Computed values

intermetallic Sc4Pd2AuIn (11-20) (space group R-3m, No. 166), t_film = 4.7 Å by MACE-MPA-0 (machine-learned potential) => surface energy per unit area 0.9 J/m^2